We ran SevenNet-0 (machine-learned potential) on monoclinic FeCo₄Ni₂Pd in No. 6 (remark: without LO-TO splitting) and found that its highest phonon wavenumber at q = 0 (without LO–TO splitting) is 310 1/cm.

We ran PET-OMat-S (machine-learned potential) on RuW3C2N2 in P3m1 (remark: without LO-TO splitting) and found that its highest phonon wavenumber at q = 0 (without LO–TO splitting) is 666 1/cm.

We ran N12 on tetragonal Tl₂MnF₄ in No. 139 (remark: without LO-TO splitting) and found that its highest phonon wavenumber at q = 0 (without LO–TO splitting) is 370 1/cm.

We ran PET-OMat-S (machine-learned potential) on MgAg2GeS4 in I-42m (remark: without LO-TO splitting) and found that its highest phonon wavenumber at q = 0 (without LO–TO splitting) is 348 1/cm.

When NiPd3InSb in P3m1 is calculated with MACE-MPA-0 (machine-learned potential) (remark: without LO-TO splitting), the highest phonon wavenumber at q = 0 (without LO–TO splitting) is 186 1/cm.

We ran r²SCAN+D3(BJ) on monoclinic C₁₀H₄Br₂N₄S₄ in No. 14 (pressurized to 3 GPa) (remark: without LO-TO splitting) and found that its highest phonon wavenumber at q = 0 (without LO–TO splitting) is 3265 1/cm.

We ran LDA on tetragonal Tl₂SCl₄Br₂ in No. 139 (remark: without LO-TO splitting) and found that its highest phonon wavenumber at q = 0 (without LO–TO splitting) is 349 1/cm.

We ran MACE-MPA-0 (machine-learned potential) on tetragonal RuCo₂AlC in No. 123 (remark: without LO-TO splitting) and found that its highest phonon wavenumber at q = 0 (without LO–TO splitting) is 530 1/cm.

When C15 ZrCo₂ in No. 227 (+1.5% biaxial strain parallel to (001), zero out-of-plane strain) is calculated with EAM (force field) (remark: without LO-TO splitting), the highest phonon wavenumber at q = 0 (without LO–TO splitting) is 358 1/cm.

When orthorhombic Sr₂Cr₃O₅ in No. 65 is calculated with PET-OMat-S (machine-learned potential) (remark: without LO-TO splitting), the highest phonon wavenumber at q = 0 (without LO–TO splitting) is 630 1/cm.

When tetragonal Ru₄Au₅ in No. 139 is calculated with PBEsol (remark: without LO-TO splitting), the highest phonon wavenumber at q = 0 (without LO–TO splitting) is 281 1/cm.

When monoclinic C₂H₅Cl in No. 14 (pressurized to 2 GPa) is calculated with HSE06+D3(BJ) (remark: without LO-TO splitting), the highest phonon wavenumber at q = 0 (without LO–TO splitting) is 3213 1/cm.